DFT results

| Compound | Space group | Functional | E_g(PbFCl-type) − E_g(original phase) at the DFT level [eV] | Volume difference of the PbFCl-type polymorph relative to the original structure [%] |
|---|---|---|---|---|
| half-Heusler ScPdSb | F-43m | the relaxation of a second structure type (r²SCAN+rVV10) | -0.33 | -5.1 |
| half-Heusler RhThSb | - | the relaxation of a second structure type (r²SCAN) | -0.91 | -4.2 |
| ZrIrBi | F-43m | the relaxation of a second structure type (r²SCAN) | -0.55 | 2.5 |
| half-Heusler SnPtMg | - | the relaxation of a second structure type (r²SCAN) | 0.00 | -8.6 |